First-principles data

According to HSE, the (100) surface plane of Cs<sub>2</sub>CuAuCl<sub>6</sub> (I4/mmm) (7.1 Å film) has a mean NN distance of 2.509 Å, a height difference between the highest and lowest nuclei in the film of 6.989 Å and a shortest nearest-neighbor distance of 2.119 Å.

According to r²SCAN, the (110) surface plane of Cu<sub>2</sub>CdSiS<sub>2</sub>Te<sub>2</sub> (Fmm2) (11.5 Å film) has a mean NN distance of 2.310 Å, a height difference between the highest and lowest nuclei in the film of 11.50 Å and a shortest nearest-neighbor distance of 2.067 Å.

According to r²SCAN, the (100) surface plane of CuIn<sub>5</sub> (I4/mcm) (3.5 Å film) has a mean NN distance of 2.763 Å, a height difference between the highest and lowest nuclei in the film of 1.680 Å and a shortest nearest-neighbor distance of 2.745 Å.

At the GGA-PBEsol level, the (010) surface of IrNi5 (Cm) (3.8 Å film) shows a mean NN distance of 2.346 Å, a height difference between the highest and lowest nuclei in the film of 2.430 Å and a shortest nearest-neighbor distance of 2.285 Å.

At the r²SCAN level, the (100) surface of BaTeSe (Imm2) (8.7 Å film) shows a mean NN distance of 2.939 Å, a height difference between the highest and lowest nuclei in the film of 8.504 Å and a shortest nearest-neighbor distance of 2.551 Å.

At the GGA-PBEsol level, the (10-10) surface plane of Y<sub>2</sub>Fe<sub>3</sub>Si (P6<sub>3</sub>/mmc) (13.2 Å film) shows a mean NN distance of 2.580 Å, a height difference between the highest and lowest nuclei in the film of 12.10 Å and a shortest nearest-neighbor distance of 2.338 Å.

At the r²SCAN level, the (100) surface plane of La<sub>3</sub>Cu<sub>2</sub>Zn<sub>7</sub> (C2/m) (13.2 Å film) shows a mean NN distance of 2.681 Å, a height difference between the highest and lowest nuclei in the film of 12.00 Å and a shortest nearest-neighbor distance of 2.404 Å.

According to HSE, the (110) surface of SrScCuSeTe2 (Cmcm) (7.9 Å film) has a mean NN distance of 2.607 Å, a height difference between the highest and lowest nuclei in the film of 7.314 Å and a shortest nearest-neighbor distance of 2.355 Å.

At the r²SCAN level, the (10-10) surface plane of La<sub>2</sub>Rh<sub>3</sub>Ge (P6<sub>3</sub>/mmc) (14.6 Å film) shows a mean NN distance of 2.694 Å, a height difference between the highest and lowest nuclei in the film of 13.28 Å and a shortest nearest-neighbor distance of 2.502 Å.

At the r²SCAN level, the (010) surface plane of K<sub>2</sub>Ag<sub>2</sub>GeSe<sub>4</sub> (Fddd) (13.7 Å film) shows a mean NN distance of 2.604 Å, a height difference between the highest and lowest nuclei in the film of 13.19 Å and a shortest nearest-neighbor distance of 2.349 Å.

According to HSE, the (100) surface plane of SrZnOTe (Cmc2<sub>1</sub>) (8.5 Å film) has a mean NN distance of 2.232 Å, a height difference between the highest and lowest nuclei in the film of 6.235 Å and a shortest nearest-neighbor distance of 1.831 Å.

At the HSE level, the (101) surface plane of HfO<sub>2</sub> (P4<sub>2</sub>/nmc) (5.8 Å film) shows a mean NN distance of 2.088 Å, a height difference between the highest and lowest nuclei in the film of 4.472 Å and a shortest nearest-neighbor distance of 2.060 Å.

At the r²SCAN level, the (001) surface plane of Rh<sub>5</sub>NiIn<sub>6</sub> (P2/m) (20.5 Å film) shows a mean NN distance of 2.722 Å, a height difference between the highest and lowest nuclei in the film of 18.61 Å and a shortest nearest-neighbor distance of 2.630 Å.

According to r²SCAN, the (110) surface plane of Zr<sub>5</sub>In<sub>3</sub> (Fmmm) (12.7 Å film) has a mean NN distance of 3.055 Å, a height difference between the highest and lowest nuclei in the film of 10.50 Å and a shortest nearest-neighbor distance of 2.992 Å.

According to GGA-PBEsol, the (110) surface plane of HfTaMn<sub>2</sub> (P4/mmm) (6.5 Å film) has a mean NN distance of 2.584 Å, a height difference between the highest and lowest nuclei in the film of 4.626 Å and a shortest nearest-neighbor distance of 2.506 Å.

At the GGA-PBEsol level, a (11-20)-cut slab of CaNiSi<sub>2</sub> (about 8 Å thick (on the ordered crystal's own axes), with La for the outermost Ca) shows a mean NN distance of 2.455 Å, a thickness excluding van der Waals radii of 5.984 Å and a nearest-neighbor distance between a substituted site and the rest of the film of 3.001 Å.

According to r²SCAN, the (001) surface plane of ScNbB<sub>3</sub> (Cmcm) (9.3 Å film) has a mean NN distance of 2.028 Å, a height difference between the highest and lowest nuclei in the film of 8.148 Å and a shortest nearest-neighbor distance of 1.715 Å.

At the r²SCAN level, the (100) surface plane of BaScAu (P4/nmm) (12.0 Å film) shows a mean NN distance of 2.907 Å, a height difference between the highest and lowest nuclei in the film of 10.23 Å and a shortest nearest-neighbor distance of 2.658 Å.

At the r²SCAN level, the (11-20) surface plane of Zr<sub>4</sub>SnC<sub>2</sub>Sb (P-6m2) (6.7 Å film) shows a mean NN distance of 2.386 Å, a height difference between the highest and lowest nuclei in the film of 5.827 Å and a shortest nearest-neighbor distance of 2.158 Å.

At the r²SCAN level, the (010) surface of Cs6AlSb3 (P21/m) (12.9 Å film) shows a mean NN distance of 3.303 Å, a height difference between the highest and lowest nuclei in the film of 11.45 Å and a shortest nearest-neighbor distance of 2.630 Å.

According to rVV10, a 2D form of CuAsO<sub>2</sub> (P-1) (1 layer) has a mean NN distance of 1.847 Å, a thickness excluding van der Waals radii of 1.555 Å, a lattice constant a of 5.306 Å and a length of lattice vector b of 6.083 Å.

At the r²SCAN level, the (010) surface plane of MoRuNi (P2<sub>1</sub>/m) (4.2 Å film) shows a mean NN distance of 2.433 Å, a height difference between the highest and lowest nuclei in the film of 1.987 Å and a shortest nearest-neighbor distance of 2.428 Å.

According to r²SCAN, the (11-20) surface plane of TiMo<sub>2</sub>SiC<sub>4</sub> (P3m1) (5.0 Å film) has a mean NN distance of 1.895 Å, a height difference between the highest and lowest nuclei in the film of 3.628 Å and a shortest nearest-neighbor distance of 1.800 Å.

At the r²SCAN level, the (100) surface plane of Y<sub>4</sub>CS<sub>3</sub> (I4/mmm) (8.1 Å film) shows a mean NN distance of 2.563 Å, a height difference between the highest and lowest nuclei in the film of 5.814 Å and a shortest nearest-neighbor distance of 2.398 Å.

At the r²SCAN level, the (001) surface of TiTa5W6 (Immm) (13.6 Å film) shows a mean NN distance of 2.740 Å, a height difference between the highest and lowest nuclei in the film of 11.28 Å and a shortest nearest-neighbor distance of 2.705 Å.

According to r²SCAN, the (11-20) surface of TaV3Ga2C2 (P3m1) (4.4 Å film) has a mean NN distance of 2.125 Å, a height difference between the highest and lowest nuclei in the film of 2.979 Å and a shortest nearest-neighbor distance of 1.923 Å.

According to r²SCAN, the (110) surface plane of PtPdTe<sub>4</sub> (C2/m) (7.9 Å film) has a mean NN distance of 2.606 Å, a height difference between the highest and lowest nuclei in the film of 7.278 Å and a shortest nearest-neighbor distance of 2.560 Å.

According to HSE, the (001) surface of Sc2MoO6 (P42/mnm) (9.3 Å film) has a mean NN distance of 1.911 Å, a height difference between the highest and lowest nuclei in the film of 7.505 Å and a shortest nearest-neighbor distance of 1.823 Å.

At the r²SCAN level, the (110) surface plane of Y<sub>2</sub>ZnAl (P4/mmm) (7.5 Å film) shows a mean NN distance of 3.058 Å, a height difference between the highest and lowest nuclei in the film of 5.010 Å and a shortest nearest-neighbor distance of 2.998 Å.

At the HSE06+D3 level, a 2D form of InAlS<sub>3</sub> (Cmc2<sub>1</sub>) (3 layers) shows a mean NN distance of 2.306 Å, a thickness excluding van der Waals radii of 26.73 Å and a mean layer spacing of 9.802 Å.

According to r²SCAN, the (001) surface of IrPd8 (I4/mmm) (5.8 Å film) has a mean NN distance of 2.676 Å, a height difference between the highest and lowest nuclei in the film of 3.951 Å and a shortest nearest-neighbor distance of 2.651 Å.

At the r²SCAN level, the (11-20) surface plane of In<sub>2</sub>Al<sub>3</sub>P<sub>5</sub> (R3m) (8.0 Å film) shows a mean NN distance of 2.386 Å, a height difference between the highest and lowest nuclei in the film of 6.874 Å and a shortest nearest-neighbor distance of 2.307 Å.